First-principles data

Formula	Space group	Functional	Result
Cl6NaRbTa	P-31c, trigonal	r²SCAN+rVV10	depth of the opposite-spin VBM below the overall VBM 3.27 eV; conduction band edge splitting ΔEc between spin channels 0.40 eV
In3Y2Zn	Pmm2, orthorhombic	r²SCAN	mean Bader effective charge QB of Y 1.47 e; mean Bader effective charge QB of Zn -0.57 e; mean Bader effective charge QB of In -0.79 e